First-principles data

Compound; Space group; Case; Theory; Result
Ba2CdAl2O6; C2/m; -; PBEsol; "softest optical mode frequency at q = 0 (negative if unstable) -48.28 cm⁻¹; mean clamped-ion dielectric constant 4.109; long-wavelength index of refraction (isotropic average) 2.027"
TaTi3Mo4; Pmmm; -; PBEsol; "softest optical mode frequency at q = 0 (negative if unstable) 76.96 cm⁻¹; λep 1.399; mean free path le of conduction electrons at room temperature 2.087 nm"
MgCdZnTe3; R3m; -; r²SCAN; softest optical mode frequency at q = 0 (negative if unstable) 29.70 cm⁻¹
LaRu2SiAs; I4mm; +1% biaxial strain in the (001) plane, other dimensions held; r²SCAN; softest optical mode frequency at q = 0 (negative if unstable) 108.5 cm⁻¹
MgCdSn2P2As2; P1; +1.5% uniaxial strain along [100]; HSE06; softest optical mode frequency at q = 0 (negative if unstable) 63.50 cm⁻¹
L12 Mn3Ge; -; -1.2% uniaxial strain along [001]; r²SCAN; softest optical mode frequency at q = 0 (negative if unstable) 181.4 cm⁻¹
CuAl2Se3I; Cm; at 8 GPa; PBEsol; softest optical mode frequency at q = 0 (negative if unstable) 29.81 cm⁻¹
tetradymite-type Bi2Te2Se; R-3m; -; rVV10; softest optical mode frequency at q = 0 (negative if unstable) 36.76 cm⁻¹
In4GaP2Sb3; R3m; +2.4% biaxial strain in the (0001) plane; PBEsol; softest optical mode frequency at q = 0 (negative if unstable) 27.02 cm⁻¹
HfIr; Pmma; -; HSE06; softest optical mode frequency at q = 0 (negative if unstable) 55.61 cm⁻¹
RuB; P-6m2; +2.4% biaxial strain in the (11-20) plane; rev-vdW-DF2; softest optical mode frequency at q = 0 (negative if unstable) 483.3 cm⁻¹
FeNbF6; Fm-3m; +1% biaxial strain in the (001) plane; PBEsol; softest optical mode frequency at q = 0 (negative if unstable) 50.27 cm⁻¹
CuAuIn2; P4/mmm; at 10 GPa; MACE-MPA-0 (machine-learned potential); softest optical mode frequency at q = 0 (negative if unstable) 79.37 cm⁻¹
Ti2PdIn; P4/mmm; -; SevenNet-l3i5 (machine-learned potential); softest optical mode frequency at q = 0 (negative if unstable) 79.43 cm⁻¹
MgSiO3 post-perovskite; -; +2.25% shear strain between [010] and [100]; rigid-ion Morse (force field); softest optical mode frequency at q = 0 (negative if unstable) 140.2 cm⁻¹
InAl3N4; Amm2; -; r²SCAN; "softest optical mode frequency at q = 0 (negative if unstable) 136.6 cm⁻¹; lattice thermal conductivity (κxx + κyy + κzz)/3 at room temperature 82.77 W/(m·K); average κL at room temperature (isotopically pure) 83.29 W/(m·K)"
MgVO3; Cmcm; +0.8% biaxial strain in the (100) plane; r²SCAN; softest optical mode frequency at q = 0 (negative if unstable) 98.73 cm⁻¹
Cs2AlH5; P4/mmm; -; PBEsol+D3(BJ); softest optical mode frequency at q = 0 (negative if unstable) 57.95 cm⁻¹
Pb2MgS3; P-3m1; -; PBEsol; softest optical mode frequency at q = 0 (negative if unstable) 49.64 cm⁻¹
tetragonal PtS; -; -1.5% uniaxial strain along [100], other dimensions held; PBEsol; softest optical mode frequency at q = 0 (negative if unstable) 107.9 cm⁻¹
MoCd4; Im-3m; -; r²SCAN; softest optical mode frequency at q = 0 (negative if unstable) 30.82 cm⁻¹
CdFe2SiP; I4mm; -; HISS; softest optical mode frequency at q = 0 (negative if unstable) 119.1 cm⁻¹
HfSiC2; R3m; -; PBEsol; softest optical mode frequency at q = 0 (negative if unstable) 124.8 cm⁻¹
MoP2; C2/m; -; r²SCAN; softest optical mode frequency at q = 0 (negative if unstable) 187.7 cm⁻¹
Cr3C; Immm; -; MACE-MPA-0 (machine-learned potential); softest optical mode frequency at q = 0 (negative if unstable) 160.9 cm⁻¹
SrAg2GeS4; I222; -; PBEsol; "softest optical mode frequency at q = 0 (negative if unstable) 50.09 cm⁻¹; lattice thermal conductivity (κxx + κyy + κzz)/3 at room temperature 0.692 W/(m·K); average κL at room temperature (isotopically pure) 0.694 W/(m·K)"
Rb3AuI2; I4/mmm; -; rev-vdW-DF2; softest optical mode frequency at q = 0 (negative if unstable) 22.89 cm⁻¹
HfZrAuAg; P4mm; -; PBEsol; "softest optical mode frequency at q = 0 (negative if unstable) 112.9 cm⁻¹; phonon-limited basal-plane resistivity at room temperature 14.69 μΩ-cm; c-axis electron-phonon resistivity at room temperature 17.39 μΩ-cm; λep 0.249; mean free path le of conduction electrons at room temperature 9.107 nm"
BaSr2CaTe4; P2/m; +0.5% biaxial strain in the (100) plane; r²SCAN; "softest optical mode frequency at q = 0 (negative if unstable) 48.39 cm⁻¹; mean clamped-ion dielectric constant 5.468; long-wavelength index of refraction (isotropic average) 2.338"
LaIrSiN; P4/nmm; -; HSE06; softest optical mode frequency at q = 0 (negative if unstable) 96.38 cm⁻¹
Nb4Rh4Ga2BiSb; I-4; -; B3LYP; softest optical mode frequency at q = 0 (negative if unstable) 89.94 cm⁻¹
RbK2ReO4; I-4; -; PBEsol; "softest optical mode frequency at q = 0 (negative if unstable) 74.25 cm⁻¹; mean clamped-ion dielectric constant 3.163; long-wavelength index of refraction (isotropic average) 1.779; extraordinary minus ordinary refractive index -0.061"